- BiLa2Te (No. 67), +1.5% biaxial strain parallel to (001): r2SCAN electronic DOS in a window of about ±0.4 eV centered on the Fermi energy 0.537 states/eV per atom, E(ε) − E(0) 4.840 meV atom⁻¹, average in-plane normal stress (+ tensile, − compressive) 1.405 GPa
- Hf5Sb4 (No. 193): r2SCAN formation energy from the elements -0.50 eV/atom
- In8Al2P8BiSb (No. 6), +1% biaxial strain parallel to (010): r2SCAN cell volume per atom 27.0 Å³/atom
- Zn4RuLa (No. 216): PBEsol formation energy from the elements -0.16 eV/atom